Q: What does optB88-vdW//rev-vdW-DF2 give for SiH3Cl adsorbed on Si-terminated TaSi2(10-12) precovered with 6.5 I per nm² (1.53 nm² cell) (remark: the same calculation in rev-vdW-DF2 missed its lab check on clean surfaces; the surface itself rearranges; an adsorbed state may be short-lived)?
A: The adsorption energy (negative if bound) is -0.34 eV.

Task: estimate the rev-vdW-DF2//r²SCAN+rVV10 result for ZrCl4 adsorbed on β-Si3N4(0001) with 6.0 Si-H and 6.0 NH per nm² (coverage 0.67 per nm², intact) (remark: not checked against measurements).
Answer: adsorption energy (negative if bound) -0.58 eV